We ran a search for surface states (r²SCAN+rVV10) on tetragonal SrAl2Te4 (space group I422) and found that its calculated surface Eg with a semi-local functional is 1.85 eV.

When tetragonal MgCdZn2Be4Te8 (space group P-4) is calculated with a search for surface states (r²SCAN) (remark: may differ on a face or cut of like energy), the calculated surface Eg with a semi-local functional is 2.33 eV.

We ran a search for surface states (r²SCAN) on triclinic Cu3Ga3Si5P8S4 (space group P1) (remark: may differ on a face or cut of like energy; a learned potential puts a cut that couldn't be used 0.08 J/m² lower) and found that its calculated surface Eg with a semi-local functional is 0.15 eV.